Crystal, Space group, Theory, Remark, top zone-centre optical mode [1/cm]
In2Si, Fm-3m, PET-OMat-S (machine-learned potential), without LO-TO splitting, 149
Pb3Pd2, P63/mmc, HSE06, without LO-TO splitting, 157
ordered In0.75Ga0.25As0.75Sb0.25, Amm2, HSE06, without LO-TO splitting, 235
Co4VGe6, I-42m, PET-OMat-S (machine-learned potential), without LO-TO splitting, 334